Simulation summary

DFT-r2SCAN predicts that H_i near HfO2/In-terminated InAs(001) (6.2 Å into the InAs from interface 1, the upper cation-terminated (001) face of InAs against HfO2, bonded to 1 As at charge +1, bonded to 1 In at charge -1) (remark: one site in one model; one charge is only metastable; its depth differs with its charge; the same calculation in HSE06 missed its lab check) has a (+1/-1) charge transition level above the VBM of InAs of 0.64 eV and a (0/-1) charge transition level above the VBM of InAs of 0.36 eV.